DFT results

We ran GGA-PBE on the (100) monoclinic ordered Mg0.8Zn0.2S surface [C2/m, #12] (15.9 Å film) and found that its surface energy γ is 1.1 J/m².